Calculated properties

| Crystal | Symmetry | System | Functional | Remark | Workfunction [eV] |
|---|---|---|---|---|---|
| RhLaP(112̄0) | P6₃/mmc, #194 | d_slab = 6.1 Å | PBEsol | - | 3.44 |
| NbRh2Al | P4/mmm | (110) surface, 6.1 Å film | r2SCAN | - | 4.55 |
| Ga₃In₂NiY₃(101̄0) | P6̄2m, #189 | d_slab = 6.1 Å | PBEsol | - | 3.55 |
| tin(II) oxide | - | N_{O} defect in a sheet, dopant: N, 25% | PBEsol | - | 4.85 |
| AgAuPd(100) | C2, #5 | d_slab = 4.6 Å | PBEsol | doubtful | 5.22 |
| IrTi₄Zr(100) | C2/m, #12 | d_slab = 12.1 Å | HSE03 | - | 3.48 |
| Pd₄SrSi₄ | - | slab model of the (100) surface, thickness ≈ 8 Å, indices referred to the ordered cell, Pt substituted for the outermost Pd | r2SCAN | - | 4.40 |
| D024 ZrPd3 | P63/mmc | (0001) surface, 16.1 Å film | PBEsol | - | 4.75 |
| Ni₅CoRh₄(100) | C2/m, #12 | d_slab = 12.8 Å | PBEsol | - | 4.79 |
| Ga₄CuNi₂Y(101̄0) | R3̄m, #166 | d_slab = 5.8 Å | N12 | doubtful: the cells may differ in a second way, such as a distortion that only some of them made, so their differences needn't come from the stated change | 3.73 |
| ZnZr₂Mg₂(001) | I4/mmm, #139 | d_slab = 10.3 Å | r2SCAN | - | 2.91 |
| NiNbTa(100) | Fddd, #70 | d_slab = 7.5 Å | r²SCAN+SOC | - | 4.34 |
| BaYPt2 | P4/mmm | (110) surface, 7.5 Å film | r2SCAN | - | 2.56 |
| TiAg4 | I4/m | (100) surface, 6.4 Å film | HSE06 | - | 4.24 |
| ZrPtZnIn | F-43m | (110) surface, 9.3 Å film | r²SCAN+SOC | doubtful | 4.48 |
| Sc2ZnGa | Fm-3m | (110) surface, 11.7 Å film | HISS | - | 4.09 |
| InZrTe(100) | I4/mmm, #139 | d_slab = 8.0 Å | HSE06 | - | 4.35 |
| Cr₅Mo₄(110) | I4/mmm, #139 | d_slab = 6.3 Å | r2SCAN | - | 4.79 |
| WMo2O6 | P42/mnm | (100) surface, 7.4 Å film | HSE06 | - | 6.28 |
| Ga₅AgMg₄(101) | P4/mmm, #123 | d_slab = 6.0 Å | BEEF-vdW | doubtful: the cells may differ in a second way, such as a distortion that only some of them made, so their differences needn't come from the stated change | 4.13 |
| rhodium monoarsenide(100) | Pnma, #62 | d_slab = 8.4 Å | WC | - | 4.88 |
| CuIrZr(100) | Cmcm, #63 | d_slab = 6.3 Å | PBEsol | - | 4.51 |
| In₂AgPSe₂(100) | I4̄m2, #119 | d_slab = 6.3 Å | MS1 | - | 4.51 |
| Rh₅Nb | - | slab model of the (100) surface, thickness ≈ 8 Å | rMS-RPBEl | - | 4.59 |